nucleophilic cleavage of the Si–O bond of Si(OH)3–OHf(OH)3, a molecular model of hafnium silicate, by the F⁻ ion in water, 3 additional explicit water molecules, 1 M etchant, associative mechanism / ωB97M-V/SMD//B3LYP-D4 (remark: this method missed its lab check; includes the metal's uptake of water; the metal may hold too few waters; forms with a further bridge, which can be much lower, were left out) / ΔG‡(TS1) vs. separated reactants (Si–F formation, 25 °C) -10.5 kJ mol⁻¹ / Gibbs free energy of the first intermediate (adduct) relative to the separated reactants at 25 °C -16.2 kJ mol⁻¹ / free energy of the second transition state (2 hydrogen transfers) with respect to the isolated reactants at 25 °C 14.5 kJ mol⁻¹ / G(INT2, adduct) − G(separated reactants) at 25 °C -21.2 kJ mol⁻¹ / Gibbs free energy change from the isolated reactants to transition state 3 (silicon–oxygen bond scission) at 25 °C -2.9 kJ mol⁻¹
cleavage of Ge–O in Ge(GeH3)3–OGeH3 by HF2⁻ (aq.), native Ge oxide cluster model, 3 additional explicit water molecules, 1 M etchant, associative mechanism / LC-ωPBE-D3(BJ)/SMD//B3LYP-D4 (remark: this method missed its lab check; no saddle was found, so a constrained structure stands in for it) / ΔG‡(TS1) vs. separated reactants (Ge–F formation, 25 °C) 54.0 kJ mol⁻¹
Si–Ge bond cleavage in SiH(GeH3)2-GeH3 (a cluster model of SiGe) by NH2O⁻ in aqueous solution, 3 additional explicit water molecules, 1 M etchant, associative mechanism / PBE0-D3(BJ)/SMD//B3LYP-D4 (remark: this method missed its lab check; no saddle was found, so a constrained structure stands in for it) / ΔG‡(TS1) vs. separated reactants (Si–O formation, 25 °C) 35.2 kJ mol⁻¹ / ΔG_TS2 relative to the free reactants (Si-Ge breaking, T = 25 °C) 51.0 kJ mol⁻¹
aqueous cleavage of the Si-N bond of SiF3-N(SiH3)2 (a cluster model of silicon nitride) by acetic acid, 3 additional explicit water molecules, 1 M etchant, associative mechanism / ωB97M-V/SMD//B3LYP-D4 (remark: this method missed its lab check; no saddle was found, so a constrained structure stands in for it) / ΔG‡(TS1) vs. separated reactants (Si–O formation, 25 °C) 30.7 kJ mol⁻¹
H3PO4-induced scission of the Si–O linkage of Si(OH)3-OH in the aqueous phase, 1 extra explicit H2O, 1 M etchant, associative mechanism / DLPNO-CCSD(T)/CBS//B3LYP-D4 plus ωB97M-V/SMD solvation (remark: this method missed its lab check; in ωB97M-V/SMD it lies below a neighboring minimum, so is no barrier from that side) / free energy of TS1 (Si–O formation with H transfer) relative to the isolated reactants at 25 °C 55.7 kJ mol⁻¹
aqueous-phase water attack that breaks the Si-O bond of the Si oxynitride model cluster Si(OH)3-OSi(NH2)3, associative mechanism, in pure water, 3 extra water molecules treated explicitly / ωB97M-V/C-PCM//B3LYP-D4 (remark: this method missed its lab check; in ωB97M-V/SMD it lies below a neighboring minimum, so is no barrier from that side) / ΔG‡(TS1) vs. separated reactants (Si–O formation, 25 °C) 60.6 kJ mol⁻¹
the aqueous cleavage of the Ge-Ge bond of GeH2(GeH3)-GeH3 (a cluster model of germanium) by water, 6 further explicit waters, in pure water, direct path with no adduct / PBE0-D3(BJ)/SMD//B3LYP-D4 (remark: this method missed its lab check; no saddle was found, so a constrained structure stands in for it) / ΔG‡ of the first step (concerted Ge–O formation and Ge–Ge cleavage) measured from the separated reactants at 25 °C 161.5 kJ mol⁻¹
the aqueous cleavage of the Si-H bond of Si(SiH3)F2-H (a cluster model of silicon) by NH2O⁻, 3 further explicit waters, etchant at 1 mol/L, associative path / r²SCAN-D4/SMD//B3LYP-D4 (remark: this method missed its lab check; in ωB97M-V/SMD it lies below a neighboring minimum, so is no barrier from that side) / free energy of TS1 (Si–O formation with H transfer) relative to the isolated reactants at 25 °C 16.4 kJ mol⁻¹
aqueous Si-N scission with the HF/H3O⁺ pair as the etchant (Si(NH2)3-N(CH3)SiH3 cluster for SiCN), associative reaction path, 1 M etchant as a preformed complex, 3 added explicit waters / PBE0-D3(BJ)/SMD//B3LYP-D4 (remark: this method missed its lab check; no saddle was found, so a constrained structure stands in for it) / ΔG‡(TS1) vs. separated reactants (Si–O formation, 25 °C) -31.8 kJ mol⁻¹
the aqueous cleavage of the Si-Ge bond of SiH2(GeH3)-GeH3 (a cluster model of SiGe) by water, 2 further explicit waters, in pure water, direct path with no adduct / PBE0-D3(BJ)/SMD//B3LYP-D4 (remark: this method missed its lab check; no saddle was found, so a constrained structure stands in for it) / ΔG‡(TS1) from separated reactants for Si–O formation, Si–Ge cleavage and H transfer at 25 °C 132.9 kJ mol⁻¹
aqueous cleavage of the Si-O bond of Si(C(CH3)3)(OH)2-OSiH3 (a cluster model of a low-k film or a silane's monolayer) by water (helped by H3PO4), 3 additional explicit water molecules, 1 M etchant, associative mechanism / PBE0-D3(BJ)/SMD//B3LYP-D4 (remark: this method missed its lab check; in ωB97M-V/SMD it lies below a neighboring minimum, so is no barrier from that side) / relative Gibbs free energy of TS1 (Si-O bond forming and 2 H transfers, 25 °C, separated reactants set to zero) 108.7 kJ mol⁻¹
aqueous cleavage of the Si-N bond of Si(SiH3)3-NHSiH3 (a cluster model of silicon-rich nitride) by acid hydrolysis with H3O⁺, 3 additional explicit water molecules, 1 M etchant, associative mechanism / ωB97M-V/SMD//B3LYP-D4 (remark: this method missed its lab check; no saddle was found, so a constrained structure stands in for it) / ΔG‡(TS1) vs. separated reactants (Si–O formation, 25 °C) 39.7 kJ mol⁻¹